Ca3Fe2CuO8 [Pmmm, no. 47] was studied in DFT (PBEsol), where its mean atomic volume equals 10.9 Å3/atom.

Within r2SCAN meta-GGA, Cs2TaOCl5 [I4mm, no. 107] is found to have a mean atomic volume of 30.3 Å3/atom.

Within DFT (PBEsol), Al2SSeTe [P1, no. 1] (remark: doubtful: it relaxed to a cell whose proportions differ from the given one's by over 8%) is found to have a mean atomic volume of 25.9 Å3/atom.

Y2ZrN3 [P-3m1] was studied in optB86b-vdW (remark: doubtful: it includes the strain energy of another functional's geometry), where its E_form equals -2.00 eV per atom.